At the DFT (LDA) level, Ca₃CdO₄ (Pmmm, No. 47) (under biaxial strain of -1.5% in the (001) plane) shows a mean high-frequency relative permittivity of 4.366 and a n_avg (long-wavelength limit, mean over directions) of 2.090. At the DFT-PBEsol level, MgHg₂SSe₂ (P3m1, No. 156) shows a volume of 21 Å³ per atom. According to DFT-PBEsol, VFe₂Cu (I4̄m2, No. 119) (remark: doubtful) has a net magnetic moment μ of 0.6 μB/atom. At the PBEsol+DMFT level, BeAg2TiSe4 (I-42m) shows a largest long-lived d-shell local moment in the paramagnetic state of 0.032 μ_B and a max. instantaneous d moment of 1.484 μ_B. At the r2SCAN+D3(BJ)-ATM level, CaGa2O4 (Cmcm) shows an effective mass of electrons of 0.29 m0. According to DFT (r2SCAN), VPt (P2₁/m, No. 11) (lattice fixed to that of VNi) (remark: without LO-TO splitting) has a highest-frequency Γ mode without LO–TO splitting of 374 cm-1. At the hybrid DFT (HSE06) level, Ti3NbMoAl (I4/mmm) shows a volume of 16 Å³ per atom. According to PET-MAD-S 1.6 (machine-learned potential), InGa₃PAs₃ (Amm2, No. 38) has an E_f of -0.4 eV atom⁻¹.